rhombohedral BSiPN4 (R3, No. 146) by PBEsol => total (electronic + ionic) dielectric constant 6.8
rhombohedral Y2LuAlO6 (R-3, No. 148), (10-10) in-plane biaxial strain of +1% by r2SCAN => total (electronic + ionic) dielectric constant 18.1
CsI2 (C2/m), -1% biaxial strain in the (100) plane by PBEsol => total (electronic + ionic) dielectric constant 10.9
monoclinic InGaS2Te (Cc, No. 9) by r2SCAN => total (electronic + ionic) dielectric constant 8.5
pseudobrookite-type Al2TiO5, (100) in-plane biaxial strain of +0.75% by PBEsol => total (electronic + ionic) dielectric constant 15.5
cubic K2YO6I (Fm-3m, No. 225) by BLYP => total (electronic + ionic) dielectric constant 16.0
monoclinic Ca3AlGa2Si2NbO14 (C2, No. 5), -0.5% uniaxial deformation along [100] by r2SCAN => total (electronic + ionic) dielectric constant 20.5
rhombohedral H4PbNCl3 (R3, No. 146), under 8 GPa pressure by r2SCAN => total (electronic + ionic) dielectric constant 9.7
orthorhombic FrRbKNaOBr2 (Imm2, No. 44) by LDA (remark: doubtful) => total (electronic + ionic) dielectric constant 10.0
Cs2KZrOH5 (I4mm), -1% uniaxial strain along [100] by r2SCAN => total (electronic + ionic) dielectric constant 9.9
rhombohedral LiCuHfBr6 (R3, No. 146) by r2SCAN => total (electronic + ionic) dielectric constant 7.5
tetragonal Ba2Lu2O5 (P4/mmm, No. 123), under 12 GPa pressure by r2SCAN => total (electronic + ionic) dielectric constant 26.4
NaKTe (F-43m) by PBEsol => total (electronic + ionic) dielectric constant 7.3
trigonal AlSbO4 (P3_121, No. 152) by r2SCAN => total (electronic + ionic) dielectric constant 5.5 [measured: AlSbO4 (P42/mnm): static permittivity = 6.3 (ceramic, at 4 GHz)]
orthorhombic ZrO2 (Pca2_1, No. 29), under +3.6% shear between [001] and [010] by r2SCAN => total (electronic + ionic) dielectric constant 26.2 [measured: unstrained ZrO2 (phase not stated): static permittivity = 25]
CaTi2O4-type MgAl2O4, +0.75% uniaxial deformation along [100] by PBEsol => total (electronic + ionic) dielectric constant 15.4 [measured: unstrained MgAl2O4 (spinel, Fd-3m): static permittivity = 8.4 (single crystal, 298 K, at 1 MHz)]
rhombohedral Ac2SH4 (R-3m, No. 166) by r2SCAN => total (electronic + ionic) dielectric constant 13.1
rhombohedral Al8PAs5Sb2 (R3m, No. 160) by PBEsol (remark: doubtful) => total (electronic + ionic) dielectric constant 12.1
monoclinic RbAsCl4 (C2, No. 5) by r2SCAN => total (electronic + ionic) dielectric constant 8.7
rhombohedral MgCaO2 (R-3m, No. 166), -2.4% biaxial strain in (0001), no Poisson relaxation by r2SCAN+D3(BJ) => total (electronic + ionic) dielectric constant 10.9
trigonal InGaAl4P6 (P3m1, No. 156), (0001) in-plane biaxial strain of -2% by PBEsol => total (electronic + ionic) dielectric constant 11.2
tetragonal KLi2SbS4 (I-42m, No. 121) by PBEsol => total (electronic + ionic) dielectric constant 8.0
tetragonal Ba4SbTe2I (I4/mmm, No. 139) by r2SCAN (remark: doubtful) => total (electronic + ionic) dielectric constant 12.6
trigonal Li2SnF6 (P-31m, No. 162) by r2SCAN+D3(BJ)-ATM => total (electronic + ionic) dielectric constant 6.5
RbMgAs3O6 (R3) by r2SCAN => total (electronic + ionic) dielectric constant 6.6
rhombohedral BaMgTe2 (R-3m, No. 166) by PBEsol => total (electronic + ionic) dielectric constant 16.8
trigonal CsLiTeCl6 (P312, No. 149) by PBEsol => total (electronic + ionic) dielectric constant 8.6
MgHg2WN4 (I-42m) by PBEsol (remark: doubtful) => total (electronic + ionic) dielectric constant 30.0
SrCaNBr (P-3m1) by PBEsol => total (electronic + ionic) dielectric constant 14.8
tetragonal MgCd2HgS4 (I-42m, No. 121) by r2SCAN => total (electronic + ionic) dielectric constant 10.3
tetragonal MgLi2SiTe4 (I-42m, No. 121), +2% uniaxial deformation along [100] by PBEsol => total (electronic + ionic) dielectric constant 8.7
monoclinic Ba2HgO2Cl2 (C2/m, No. 12) by PBEsol => total (electronic + ionic) dielectric constant 11.3